{"formula": "orthorhombic Hf2 Ir1 O8 Ti1", "sg": "Cmm2", "xc": "hybrid DFT (HSE06)", "magnetic moment [μ_B/atom]": 0.08}
{"formula": "Zr5Sb3", "sg": "P63/mcm", "case": "neutral Zr interstitial, 32-atom cell, Zr-rich", "xc": "DFT-PBEsol", "defect formation energy [eV]": 1.19}